DFT results

ωB97M-V/SMD//B3LYP-D4 gives the second intermediate in the aqueous oxidation of the Si-H bond of SiF3-H by ClO⁻ (3 further explicit waters, etchant at 1 mol/L, multistep oxidation; at this point: adduct) a Si-H WBO (bond to leaving group) of 0.78, an intrinsic atomic orbital (IAO) charge on the Si center of 1.71 e and a partial charge on the leaving hydrogen from intrinsic atomic orbital analysis of -0.30 e.
PBEsol + non-self-consistent spin-orbit coupling on rescaled r2SCAN geometries predicts that a substrate-free layer, 0.65 nm thick, parallel to the (11-20) plane of MoP (molybdenum monophosphide) [P-6m2] (4 atomic planes, ordered array of 5.6 Cl adatoms per nm² on the upper surface) (remark: functionals differ widely on its moments) has a DOS(EF) normalised by the number of atoms in the conductor of 0.861 states/(eV atom).
r2SCAN ΔSCF on r2SCAN+rVV10 geometries predicts that a Hf atom (bonded to H and 8 C, and to 4 Ru of the surface) of intact adsorbed HfCp2Me2 on bare Ru(0001) (coverage 0.99 per nm²) (remark: not checked against measurements; partly dissociated, with a bond stretched by over 18%; less sure for a transition metal in a compound) has a core-level Hf 4f7/2 binding-energy shift (relative to Hf bonded to 12 C in gaseous HfCp2Me2, after adding the adsorbate-free surface's work function) of -0.53 eV, an initial-state part of the Hf 4f7/2 shift (relative to Hf bonded to 12 C in gaseous HfCp2Me2, after adding the adsorbate-free surface's work function) of 2.13 eV and a final-state (screening) part of the Hf 4f7/2 shift (relative to Hf bonded to 12 C in gaseous HfCp2Me2, after adding the adsorbate-free surface's work function) of -2.66 eV.
rev-vdW-DF2 predicts that Ta(CH3)3Cl2* on Al3Ta(110) (Al-terminated) with 17.2 H per nm² pre-adsorbed (slab area 1.4 × 10⁻¹⁴ cm² per cell) (remark: the surface itself rearranges; the layer rearranges into a higher form than its reference, and a lower one may exist; the search may have missed a lower arrangement of the layer; may include a further rebuilding of the surface) has a minimum bond length from adsorbed-species chlorine to surface aluminum of 2.32 angstrom, a longest Ta-C bond length in the adsorbate of 2.17 angstrom and a longest Ta-Cl bond length in the adsorbate of 2.68 angstrom.
rev-vdW-DF2//r2SCAN+rVV10 predicts that the etch step *TaBr4 + *Br → TaBr5(g) (the Ta is an adatom, and takes Br from the terrace) on Ta(110) with its terrace covered by 0.8 Br per nm² (periodic surface cell, 1.23 nm² in area) (remark: not checked against measurements) has a reaction energy to the separated products of 6.40 eV.
HSE06 gives interstitial Mo in InAl3As4 [P-43m] (an ordered alloy) (remark: a lower state may be missing; this method missed its lab check on levels) a full width at half maximum of the emission band at 300 K for hole capture at charge 0 of 0.24 eV.
ωB97M-V//ωB97X-D3(BJ) predicts that the gas-phase formation of SiF3N(CH3)2 and HF from SiF4 and HN(CH3)2 by protonolysis (remark: this method missed its lab check on activation energies) has an enthalpy of activation at 298 K (singlet pathway, from separated reactants) of 80.2 kJ mol⁻¹.
collision-limit rate theory on r2SCAN-D4//ωB97X-D3(BJ) predicts that CoCl2 + Al(C2H5)3 → Co(C2H5)Cl + Al(C2H5)2Cl (gas-phase ligand exchange) (remark: not checked against measurements; no saddle was found, and the real rate may be far lower; one step's saddle wasn't found in DFT; the pair may be trapped as a complex) has an upper bound on log10(k∞/cm³ molecule⁻¹ s⁻¹) at 100 °C of -9.5, an upper bound on log10(k∞/cm³ molecule⁻¹ s⁻¹) at 200 °C of -9.5, an upper bound on log10(k∞/cm³ molecule⁻¹ s⁻¹) at 300 °C of -9.5 and an upper bound on log10(k∞/cm³ molecule⁻¹ s⁻¹) at 400 °C of -9.4.
r2SCAN with half a core hole predicts that an O atom (neighbours Zn at 1.92 Å (which has 4 O), Zn at 1.97 Å (4 O), Zn at 1.99 Å (4 O), In at 2.22 Å (6 O); 3.55 Å from the defect) at an O vacancy (charge 0; the missing O was bonded to 4 Zn; nearest metals Zn at 1.6 Å, Zn at 1.7 Å, Zn at 1.8 Å, Zn at 2.4 Å and Zn at 3.4 Å) in amorphous In-Zn oxide (In:Zn = 1:2) (remark: such values missed their lab check; a learned potential made the glass) has a change in oxygen K-edge X-ray absorption onset energy from that of the same atom without the defect of -0.01 eV and an E_centroid(with defect) − E_centroid(without defect) for the same atom's O K-edge absorption of 0.09 eV.
LAK on r2SCAN geometries predicts that an O atom (of a hydroxyl; neighbours Zn at 1.97 Å (which has 4 O), Zn at 2.13 Å (4 O), In at 2.30 Å (5 O); H at 1.006 Å; 1.01 Å from the defect) at interstitial H (charge -1; as a hydroxyl; nearest metals Zn at 2.3 Å, Zn at 2.3 Å, Zn at 2.5 Å, Zn at 2.5 Å and In at 2.6 Å) in indium zinc oxide (amorphous, 1 In per 5 Zn) (remark: such values missed their lab check; a learned potential made the glass; it may ionize in a larger cell; metals trap two of the electrons, and in HSE06 such forms are almost never as stable as charge +1) has a ¹⁷O quadrupole coupling C_Q (eQV_zz/h) of -3.91 MHz and an electric field gradient asymmetry parameter of 0.30.
rev-vdW-DF2 gives CF3C(O)2CHC(CF3)O adsorbed on Rh(100) (remark: this method missed its lab check) a formation energy referenced to gas-phase H2O, CH4, HF and H2 of 8.78 eV.
r²SCAN gives a Ga atom (bonded to 4 O; 3.88 Å from the defect) at interstitial H (charge +1; as a hydroxyl; nearest metals Zn at 2.3 Å, Zn at 2.4 Å, Ga at 2.5 Å, Zn at 2.8 Å and Zn at 3.0 Å) in gallium zinc oxide (amorphous, 1 Ga per 2 Zn) (remark: not checked against measurements; a learned potential made the glass; without the cell's charged background, about 0.2 eV higher per unit of positive charge; with the core hole its sign may differ) an initial-state contribution to the Ga 1s binding energy shift from the average over Ga atoms in the defect-free film of 0.19 eV and a Ga 1s binding energy shift without final-state effects, relative to the same atom in the absence of the defect of -0.02 eV.